Calculations on free-standing 2H-MoSe2 monolayer with Ge at the Mo site with hybrid DFT (HSE06) yield a highest stable charge of 1 e and a lowest stable charge of -2 e.
With hybrid DFT (HSE06), we obtain for Au on the Ti site in rutile TiO2 (remark: a further charge may be stable) a highest stable charge of 1 e and a lowest stable charge of -3 e.
Calculations on interstitial Ta in B-Nb2O5 (C2/c) with r2SCAN with HSE06 band edges (remark: a lower state may be missing; a further charge may be stable; the guest may have taken a host atom's site) yield a highest stable charge of 5 e.
Calculations on Fe at an interstitial site in ordered Hf0.5Zr0.5O2 (P-1) (chemically ordered alloy) with DD-RSH-CAM (remark: a lower state may be missing; a further charge may be stable; this method missed its lab check) yield a highest stable charge of 4 e and a lowest stable charge of -2 e.
With DD-RSH-CAM, we obtain for Si on the F site in α-AlF3 (R-3c) (remark: a further charge may be stable) a highest stable charge of 3 e and a lowest stable charge of -3 e.
Calculations on vanadium on the Si site in 4H-SiC (substitutional site 2a, coordination number 4 with C ligands, mean bond length at the site 1.88 Å) with DD-RSH-CAM (remark: this method missed its lab check) yield a highest stable charge of 1 e and a lowest stable charge of -1 e.
Calculations on Ag at an interstitial site in bixbyite In2O3 with DD-RSH-CAM (remark: a lower state may be missing; the carriers may be the host's own; a charge may not be stable; a further charge may be stable; this method missed its lab check) yield a highest stable charge of 3 e.
Calculations on Cr on As's site in alpha-As2Te3 (C2/m) (on the 4i site with 6 Te neighbours at a mean 2.87 Å) with DD-RSH-CAM (remark: a charge may not be stable; this method missed its lab check) yield a highest stable charge of 0.00 e and a lowest stable charge of -1 e.